According to r2SCAN, monoclinic CoLaGeSi (P21/m) has a field gradient Vzz (Si) of 1.21 ×10²¹ V/m² and a field gradient's asymmetry (Si) of 0.16.
According to r2SCAN, rhombohedral InBi2SrO6 (R3) has a shear modulus of 28.4 GPa, a Young's modulus of 78.5 GPa, a Poisson ratio of 0.38, a density of 7.67 g/cm³, a hydrostatic bulk modulus of 107 GPa and a universal anisotropy index of 1.1.
According to r2SCAN, monoclinic Fe4Ti2ZrAs4 (Pm) has a net moment of 0.0 μB per atom.
At the r2SCAN+rVV10 level, K2TiTeS2 (Cmcm) shows a gap slope with pressure of -39.3 meV/GPa, a computed gap slope with log volume of 0.99 eV, a computed least direct gap slope with log volume of 0.99 eV and a hydrostatic bulk modulus of 25.2 GPa.
According to r2SCAN, trigonal Cu2CaSrAs2 (P-3m1) has a bulk over shear modulus of 1.40, a longitudinal sound speed of 4.97 km/s, a transverse sound speed of 3.01 km/s, a mean sound speed of 3.33 km/s, a Debye temperature of 359 K and a minimum lattice thermal conductivity of 0.80 W/(m K).
According to r2SCAN, Ba2Mg3H10 (C2/m) has a computed least direct gap of 3.98 eV.
At the r2SCAN+rVV10 level, tetragonal Bi2Ba4N (I4/mmm) shows a bulk modulus of 35 GPa.
According to r2SCAN, Ca2CuZn2As3 (P63/mmc) has a gap slope with pressure of 27.6 meV/GPa, a computed gap slope with log volume of -1.83 eV, a computed least direct gap slope with log volume of -1.83 eV and a hydrostatic bulk modulus of 66.4 GPa.
According to HSE06, monoclinic RaCmF5 (C2/c) has a computed least direct gap of 6.92 eV and a computed band gap with spin-orbit coupling of 6.05 eV.
According to r2SCAN+rVV10, triclinic C18H10Cl2CuN4 (P-1) has an energy above hull of 233 meV/atom, a cohesive energy of 5.41 eV/atom and a density of 1.83 g/cm³.
According to r2SCAN, monoclinic Al2V2Nb (C2/m) has an interband ε2 (3 eV) of 19 and an interband ε2 (5 eV) of 9.3.
At the r2SCAN level, recoil-free γ-ray resonance absorption by tin-119 in cubic SnNpK2O6 (Fm-3m) shows an isomer shift against CaSnO3 or SnO2 (Sn) of 0.13 mm/s, a quadrupole splitting (Sn) of 0.00 mm/s, a field gradient Vzz (Sn) of 0.016 ×10²¹ V/m² and a field gradient's asymmetry (Sn) of 0.00.
At the r2SCAN level, tetragonal Al4Au3Sr2Sb (P-4m2) shows an energy of formation of -0.6 eV per atom.
According to r2SCAN+rVV10, tetragonal SnBa2CsS4Cl (I4/mcm) has an elastic constant (C11) of 53.9 GPa, an elastic constant (C12) of 18.5 GPa, an elastic constant (C13) of 25.4 GPa, an elastic constant (C33) of 78.7 GPa, an elastic constant (C44) of 26.5 GPa and an elastic constant (C66) of 19.4 GPa.
At the r2SCAN level, rhombohedral Rh3LiCs2F12 (R-3m) shows a bulk over shear modulus of 1.93, a longitudinal sound speed of 4.10 km/s, a transverse sound speed of 2.27 km/s, a mean sound speed of 2.53 km/s, a Debye temperature of 302 K and a minimum lattice thermal conductivity of 0.77 W/(m K).
According to r2SCAN, rhombohedral GaNi2La (R-3m) has a volume of 18 Å³ per atom.
At the r2SCAN level, tetragonal Ru2ZrY (P4/mmm) shows a nearest neighbours (Zr–Ru) of 2.81 Å and a nearest neighbours (Y–Ru) of 2.96 Å.
At the r2SCAN level, monoclinic Cr2V6Ti (C2/m) shows a volume of 13 Å³ per atom.
According to r2SCAN+U shifted to the HSE06 gap, rhombohedral Ti2SnP3O12 (R-3c) has a computed onset above band gap of 0.05 eV, an onset of direct absorption at 10 per μm of 0.42 eV, a direct absorption at 589 nm of 0.00 per μm and an efficiency of an ideal solar cell 0.5 μm thick by direct absorption of 1.9 %.
At the r2SCAN+rVV10 shifted to the HSE06 gap level, monoclinic C4H6O6Zn (P21/c) shows a refractive index at long wavelengths of 1.72, an electronic permittivity of 2.96, a refractive index at 589 nm of 1.76, a birefringence at long wavelengths of 0.158, a birefringence at 589 nm of 0.179 and a Abbe number of 24.
At the r2SCAN level, monoclinic NaPdS2O8 (C2/m) shows an electrons per atom (filled shells, Pd 4d) of 8.2, a band centre from the valence band top (filled shells, Pd 4d) of -2.90 eV, an electrons per atom (filled shells, S 3p) of 1.2, a band centre from the valence band top (filled shells, S 3p) of -6.81 eV, an electrons per atom (filled shells, O 2p) of 4.8 and a band centre from the valence band top (filled shells, O 2p) of -3.71 eV.
According to r2SCAN, tetragonal GaPt6Pd2 (P42/mnm) has a states at the Fermi level per eV per atom of its element (Pd 4d) of 0.96, a states at the Fermi level per eV per atom of its element (Pt 5d) of 1.01, a states at the Fermi level per eV per atom of its element (Ga 4s) of 0.098 and a states at the Fermi level per eV per atom of its element (Ga 4p) of 0.14.
At the r2SCAN+rVV10 level, monoclinic K3BAs2 (C2/c) shows an elastic constant (C44) of 11.1 GPa, an elastic constant (C55) of 13.6 GPa, an elastic constant (C66) of 6.5 GPa, an elastic constant (C15) of -10.2 GPa, an elastic constant (C25) of 0.9 GPa and an elastic constant (C35) of 1.7 GPa.
According to r2SCAN, monoclinic Nb3Y2Ge4 (P21/c) has an electrons per atom (filled shells, Y 4d) of 2.2, a band centre from the Fermi level (filled shells, Y 4d) of -2.33 eV, an electrons per atom (filled shells, Nb 4d) of 4.3, a band centre from the Fermi level (filled shells, Nb 4d) of -2.05 eV, an electrons per atom (filled shells, Ge 4s) of 1.3 and a band centre from the Fermi level (filled shells, Ge 4s) of -9.00 eV.